Task: estimate the r2SCAN+rVV10 result for Cs2K3TlCl6 (space group C2/m).
Answer: b-axis electron effective mass 0.61 m_e, conduction-band effective mass normal to the (001) plane 1.2 m_e and electron mass parallel to the a-axis 3.0 m_e

Task: estimate the r2SCAN meta-GGA result for K2Tl2SnO6 (space group C2/m).
Answer: b-axis electron effective mass 0.31 m_e, electron mass parallel to the a-axis 0.32 m_e and conduction-band effective mass normal to the (001) plane 0.58 m_e

Q: What does r2SCAN+rVV10 give for C15H18N4O2 (space group P-1)?
A: The m_e* at 11° from [10−1] is 5.8 m_e, the m_e* at 14° from [101] is 7.0 m_e and the conduction-band effective mass 12° off the ac-plane normal is 29 m_e.

Task: estimate the r2SCAN+rVV10 result for ordered Rb0.5K1.5AgSb (space group Pm).
Answer: b-axis electron effective mass 0.21 m_e, m_e* at 9° from [10−1] 0.70 m_e and m_e* at 11° from [101] 0.90 m_e

Task: estimate the r2SCAN+U result for InGaUBr6 (space group P-31c).
Answer: ab-plane effective electron mass 30 m_e and electron effective mass along c 16 m_e

Q: What does r2SCAN meta-GGA give for RbKBeH4 (space group Cmcm)?
A: The electron mass parallel to the a-axis is 0.56 m_e, the electron effective mass along c is 0.71 m_e and the b-axis electron effective mass is 1.2 m_e.

Q: What does r2SCAN meta-GGA give for Ga4TiO8 (space group C2/m)?
A: The b-axis electron effective mass is 0.88 m_e, the electron effective mass in a direction tilted 9 degrees from the c axis is 3.3 m_e and the electron effective mass m* along a direction tilted 9° from the reciprocal axis a* is 11 m_e.

Q: What does r2SCAN meta-GGA give for holmium phosphate (HoPO4) (space group I4_1/amd)?
A: The ab-plane effective electron mass is 1.4 m_e and the electron effective mass along c is 1.9 m_e.